Simulation summary

| Formula | Case | Functional | Remark | Result |
|---|---|---|---|---|
| amorphous SiO2 with 4.1 OH per nm² | C atom (in C4H11O3Si; bonded to 3 H and C; one of 2 alike) of the adsorbed product of the step O-Si(OEt)3* + H2O → O-Si(OH)(OEt)2* + EtOH (earlier: Si(OEt)4 binds at O-H and loses OEt as EtOH), coverage 0.69 per nm² | PBEsol ΔSCF on r2SCAN+rVV10 geometries | not checked against measurements; one small patch, and a learned potential made the glass; the surface is metastable, as it has a lower form; the product may have lower forms | core-level C 1s binding-energy shift (relative to C bonded to 3 H and C in gaseous Si(OEt)4) 0.03 eV |
| bare cubic TaN(100), distorted | C atom (bonded to 2 O and C, and to N of the surface) of intact adsorbed acetic acid, coverage 0.65 per nm² | r2SCAN ΔSCF on r2SCAN+rVV10 geometries | not checked against measurements; the thin slab distorts; the surface is metastable, as it has a lower form; the slab is probably too thin, so it may be 0.4 eV off; at best metastable, as a reacted form is lower | C 1s XPS chemical shift vs. C bonded to 2 O and C in AcOH vapor with the adsorbate-free substrate's work function added -3.04 eV; initial-state component of the C 1s binding-energy shift with respect to C bonded to 2 O and another C in the free AcOH molecule (vacuum-referenced by adding the adsorbate-free surface's work function) 0.42 eV; screening contribution to the C 1s binding energy shift with respect to C bound to 2 O and C in gaseous AcOH (adsorbate-free surface work function added) -3.46 eV |